Calculated properties

When Sb on the Bi site (Sb(Bi)) (site 2 of 3) in nevskite (bismuth monoselenide) in P3̄m1 (16.7% Sb doping) is calculated with PBE+D3(BJ), the lattice constant a is 4.194 Å, the lattice parameter c is 22.52 Å, the ⟨d_NN⟩ (dopant site, 6-fold coordination) is 2.918 Å and the relative change in mean atomic volume is -1.351 %. We ran LDA on Si on the Ga site (Si(Ga)) in a sheet of GaTeCl (1 in every 12 substituted) (remark: doubtful) and found that its VBM depth below vacuum is 5.02 eV.